Computed values

* orthorhombic CuCaSrSi3 (space group Fmmm): r²SCAN imaginary part of the dielectric constant due to interband transitions at 0.5 eV 12, imaginary part of the dielectric constant due to interband transitions at 0.75 eV 16, imaginary part of the dielectric constant due to interband transitions at 1 eV 19, imaginary part of the dielectric constant due to interband transitions at 1.25 eV 8.5, imaginary part of the dielectric constant due to interband transitions at 1.5 eV 8.9, imaginary part of the dielectric constant due to interband transitions at 2 eV 14
* orthorhombic RuLa3Ca2 (space group Immm): r²SCAN average Bader charge of Ca 0.35 e, average Bader charge of La 0.42 e, average Bader charge of Ru -1.97 e
* orthorhombic MnCa2Se3 (space group Pnma): r²SCAN spacing between the uppermost valence band and the next one of like spin 0.00 eV
* monoclinic Re3Nd2B6 (space group C2/c): r²SCAN stiffness coefficient c46 -10.6 GPa
* Mg6HfS8 (space group Fm-3m): HSE06 theoretical E_gap 3.38 eV
* trigonal CoNaIO6 (space group P312): r2SCAN shifted to the HSE06 gap long-wavelength limit of the optical refractive index n_∞ 2.05, ε_inf 4.21, refractive index at a wavelength of 589 nm 2.14, long-wavelength birefringence 0.274, 589 nm birefringence 0.339, Abbe value 13
* monoclinic V2AgLiO4F4 (space group P2/c): r²SCAN average Bader charge of Li 0.93 e, average Bader charge of Ag 0.89 e, average Bader charge of V 2.36 e, average Bader charge of O -0.91 e, average Bader charge of F -0.73 e
* orthorhombic Zn2Ag5Y (space group Immm): r²SCAN real part of the dielectric function at 633 nm -15, optical dielectric constant (imaginary part, 633 nm) 9.6